Calculated properties

crystal & space group & theory & result \\
\hline
KTcF5 & C2/c, No. 15 & r²SCAN & energy offset ΔE to the next same-spin valence band 0.44 eV \\
La2FeSn2 & C2/m, No. 12 & r²SCAN & largest sphere-integrated spin magnetic moment 2.98 μ_B \\
LaYAgZn & P4mm, No. 99 & r²SCAN & imaginary dielectric function ε_2 (interband only) at 0.5 eV 67; imaginary dielectric function ε_2 (interband only) at 0.75 eV 55; imaginary dielectric function ε_2 (interband only) at 1 eV 35; imaginary dielectric function ε_2 (interband only) at 1.25 eV 28; imaginary dielectric function ε_2 (interband only) at 1.5 eV 20; imaginary dielectric function ε_2 (interband only) at 2 eV 15 \\
NaTlTiF6 & P312, No. 149 & HSE06 & theoretical VBM–CBM gap 4.98 eV \\
Tl2BaMo2O8 & R-3m, No. 166 & r²SCAN & linear pressure coefficient of E_g -126 meV/GPa; theoretical band gap volume deformation potential 5.16 eV; theoretical direct-gap volume deformation potential a_V 4.20 eV; bulk modulus under hydrostatic loading 41.1 GPa \\
KNiAsF6 & P3, No. 143 & r2SCAN+U & CBM effective mass 14.00 m₀ \\
Ba2MnB6O12 & R-3 & r2SCAN+U & linear pressure coefficient of E_g 7.9 meV/GPa; theoretical band gap volume deformation potential -0.47 eV; d ln M/d ln V 0.00; bulk modulus under hydrostatic loading 58.8 GPa \\
V5Ni & Cmmm, No. 65 & r²SCAN & net magnetization 0.00 μB/atom \\